cubic Laves phase Ru₂La(111) slab, different surface termination; r²SCAN; γ_surf 1.40 J/m²
La3Lu (Pm-3m), (110) surface; GGA-PBE; γ_surf 0.88 J/m²
orthorhombic SnTi₇Pb₂O₂₀ (Cmm2); HSE; calculated E_gap 2.52 eV
rhombohedral Bi₅Rb₄Te₁₀ (R3̄m); r²SCAN (remark: the magnetic order is undecided); net magnetization 0.04 Bohr magnetons per atom
tetragonal Al₂BeAs₂I₂ (P4̄2₁m); HSE06+D3; calculated E_gap 2.69 eV
HfO2: monoclinic HfO2 with 2 O added, in charge state −2, structure 3bbe27; our DFT code (PBEsol); ΔE vs. initial structure -0.27 eV
tetragonal Sc₂Ba₃O₅Cl₂ (I4/mmm); HSE; calculated E_gap 5.19 eV
orthorhombic Zn₃CuTe₄ (Pmn2₁); GGA-PBE; heat of formation -0.33 eV per atom
tetragonal stannic fluoride (I4/mmm); r2SCAN+rVV10; heat of formation -2.67 eV per atom; vs measured: formation enthalpy -1188 kJ/mol (298.15 K)
ZnSe–ZnS alloy (10% ZnS) doped with Li to 10^15.2 cm⁻³, grown at 800 °C, anion share 1 and a hydrogen partial pressure of 10^−1 bar, with a post-growth anneal at 500 °C; VASP (PBEsol with hybrid band edges) (remark: hydrogen from H2 or its compound with the anion, whichever gives it the lower chemical potential); solid solubility as log10(atoms/cm³) 20.34; supersaturation (μ − μ_sat) -1.18 eV
triclinic PtHg₂Cl₇ (P1̄); r2SCAN+rVV10; volumetric mass density 5.59 g/cm^3; cohesive energy per atom 2.41 eV per atom
YOI (P4/nmm); DD-r2SCANH with spin-orbit coupling; DD-r2SCANH minimum direct gap minus fundamental gap 0.25 eV
HfN on 1.8 nm HfO2 and 0.7 nm SiO2, cap plane with 2 Al, oxygen plane with 3 vacant, contact plane with 4 vacant; PBEsol interface line-up with HSE06 oxide band edges; effective work function 4.72 eV
tetragonal Ni₂ThSi₂(103) slab (I4/mmm); RPBE (remark: on (103), nearest to Si and Th); dissociative adsorption barrier of gas-phase N₂ (RPBE) 0.51 eV
trigonal GaHgIO₆ (P312); r2SCAN+rVV10; volumetric mass density 7.35 g/cm^3; formation energy ΔEcp relative to the most competing phases -27 meV atom⁻¹; cohesive energy per atom 3.36 eV per atom
orthorhombic InNaK₂O₃ (Cmme); r²SCAN; heat of formation -1.57 eV per atom